Simulation summary

With HSE06 (relaxed in HSE06), we obtain for N on O's site in amorphous Ga-Zn oxide (Ga:Zn = 1:2) (at an O site originally bonded to Zn at 1.95 Å, Zn at 1.97 Å, Zn at 2.00 Å, Zn at 2.02 Å) (remark: a learned potential made the glass; not checked against measurements, and a related check on crystals missed; one site in one model) an effective correlation energy U_eff of 0.66 eV.
With HSE06, we obtain for H_i near the a-Al₂O₃/a-InGaZnO₄ interface (5.2 Å into the amorphous Al2O3 from interface 2, bonded to 1 O at charge +1, bonded to 3 Al at charge -1) (remark: one site in one model; its depth differs with its charge; this method missed its lab check) an effective Hubbard correlation energy U of the defect at charge 0 of -3.47 eV.
With HISS, we obtain for H_i near the a-HfO₂/a-SiO₂ interface (2.5 Å into the amorphous SiO2 from interface 2, bonded to 1 O at charge +1, bonded to 1 Si at charge -1) (remark: one site in one model; includes a wider rearrangement of the stack; the H stays a proton, with its electrons on the stack's own atoms; not converged with the cell's size; the same calculation in HSE06 missed its lab check) an effective Hubbard correlation energy U of the defect at charge 0 of -2.53 eV.
With r2SCAN, we obtain for an interstitial O2 molecule in amorphous InGaZnO4 of low density (5.24 g/cm³) (mean over sites beside voids) (remark: a learned potential made the glass; not checked against measurements, and a related check on crystals missed) an effective correlation energy U_eff of -0.07 eV.